When a neutral Ga monovacancy (VGa) (site 4 of 4) in Sr2Zn3Ga5 in P-4m2 (periodic cell with 30 atoms) is calculated with r2SCAN, the D(E) averaged from about 0.4 eV below to about 0.4 eV above E_F is 0.328 states/eV per atom.
We ran r2SCAN+SOC on Y4Po3Te in Pm-3m and found that its D(E) averaged from about 0.4 eV below to about 0.4 eV above E_F is 0.608 states/eV per atom.
When Ge substituting for Si in Ti2Si in I4/mcm (1 in 8) is calculated with PBEsol, the D(E) averaged from about 0.4 eV below to about 0.4 eV above E_F is 0.655 states/eV per atom.
When L12 NbRh3 is calculated with HSEsol, the D(E) averaged from about 0.4 eV below to about 0.4 eV above E_F is 0.380 states/eV per atom.
We ran HISS on CoGaGe in Pnma and found that its D(E) averaged from about 0.4 eV below to about 0.4 eV above E_F is 0.402 states/eV per atom.
When CrGaAl2 in I4/mmm is calculated with r2SCAN, the D(E) averaged from about 0.4 eV below to about 0.4 eV above E_F is 0.266 states/eV per atom and the highest spin magnetic moment among all atomic sites is 2.797 Bohr magnetons.
We ran r2SCAN+D3(BJ) on a neutral interstitial O atom (O_i) in Pt5Cu in P4/mmm (periodic cell with 24 atoms) and found that its D(E) averaged from about 0.4 eV below to about 0.4 eV above E_F is 1.213 states/eV per atom.
When neutral antisite U on the Fe sublattice (site 2 of 2) in UFe8Al4 in C2/m (supercell of 26 atoms) is calculated with PBEsol (remark: doubtful), the D(E) averaged from about 0.4 eV below to about 0.4 eV above E_F is 0.988 states/eV per atom, the spin polarisation of the electronic states near the Fermi level is -27.56 %, the cell spin magnetic moment is 17.74 Bohr magnetons and the highest spin magnetic moment among all atomic sites is 2.119 Bohr magnetons.
We ran HISS on a neutral Al monovacancy (VAl) in AlNbCN in P3m1 (periodic cell with 36 atoms) and found that its D(E) averaged from about 0.4 eV below to about 0.4 eV above E_F is 0.200 states/eV per atom.
We ran HSE06 on a neutral Ti interstitial in ScTi3 in P63/mmc (24-atom cell) and found that its D(E) averaged from about 0.4 eV below to about 0.4 eV above E_F is 0.750 states/eV per atom.
When AgAl5 in P4/mmm is calculated with OFR2, the D(E) averaged from about 0.4 eV below to about 0.4 eV above E_F is 0.371 states/eV per atom.
We ran PBEsol on NaZnSb (sodium zinc antimonide) in P4/nmm (-1.5% biaxial strain in the (001) plane) and found that its D(E) averaged from about 0.4 eV below to about 0.4 eV above E_F is 0.116 states/eV per atom.
When Au4Al3 in I4/mmm is calculated with HSE12s, the D(E) averaged from about 0.4 eV below to about 0.4 eV above E_F is 0.170 states/eV per atom.
When a K dopant on a La site (KLa) in LaRhSi2 in C2/c (1 in every 8 substituted) is calculated with r2SCAN, the D(E) averaged from about 0.4 eV below to about 0.4 eV above E_F is 0.495 states/eV per atom.
When Pt2Se3S in P-3m1 is calculated with LDA, the D(E) averaged from about 0.4 eV below to about 0.4 eV above E_F is 0.208 states/eV per atom.
We ran mBEEF on a Mo dopant on a Zr site (MoZr) (next to 6 Au and 4 Pt) in Zr2PtAu3 in P4mm (1 in every 8 substituted) and found that its D(E) averaged from about 0.4 eV below to about 0.4 eV above E_F is 0.408 states/eV per atom, its spin polarisation of the electronic states near the Fermi level is 9.73 %, its cell spin magnetic moment is 1.159 Bohr magnetons and its highest spin magnetic moment among all atomic sites is 1.227 Bohr magnetons.
When TiVO4 in I-4m2 is calculated with HLE17, the D(E) averaged from about 0.4 eV below to about 0.4 eV above E_F is 0.224 states/eV per atom, the spin polarisation of the electronic states near the Fermi level is 99.98 % and the highest spin magnetic moment among all atomic sites is 1.142 Bohr magnetons.
We ran HSEsol on a neutral vanadium monovacancy (v_V) (next to 3 Cr, 7 Mn and 4 V) in V4Cr2Mn3 in P-3m1 (periodic cell with 36 atoms) and found that its D(E) averaged from about 0.4 eV below to about 0.4 eV above E_F is 0.468 states/eV per atom.
We ran SOGGA on a neutral native Ca interstitial (Ca_i) in CaPd2Sn in P6_3/mmc (periodic cell with 32 atoms) and found that its D(E) averaged from about 0.4 eV below to about 0.4 eV above E_F is 0.464 states/eV per atom.
When Mg3FeAl9Si5 in P31m is calculated with r2SCAN, the D(E) averaged from about 0.4 eV below to about 0.4 eV above E_F is 0.215 states/eV per atom.
We ran PBEsol on Sc substituting for Cu in Cu3AsS4 in P-43m (1 in 12) and found that its D(E) averaged from about 0.4 eV below to about 0.4 eV above E_F is 0.378 states/eV per atom.
We ran rev-vdW-DF2 on Nb substituting for Ta in HfTaSnSe6 in P3m1 (1 in 4) and found that its D(E) averaged from about 0.4 eV below to about 0.4 eV above E_F is 0.281 states/eV per atom.
When Sr3Pd4Bi2Sb2 in P-3m1 is calculated with r2SCAN, the D(E) averaged from about 0.4 eV below to about 0.4 eV above E_F is 0.328 states/eV per atom.
When a Ge dopant on an Al site (GeAl) in Zr6RhAl2 in P-62m (1 in every 6 substituted) is calculated with HSE06, the D(E) averaged from about 0.4 eV below to about 0.4 eV above E_F is 0.768 states/eV per atom.